DFT results

Compound	Theory	Work of separation (WoS) [J m-2]	Shortest interatomic distance across the interface [Å]	Interfacial dipole [eV]
Cu2CdSiS4(010)/HfSe2(0001) interface	r2SCAN+rVV10	0.307	2.97	0.123
Fm-3m PbS(110) on F-43m CdTe(110), fit 2	r2SCAN+rVV10	0.355	2.54	-0.480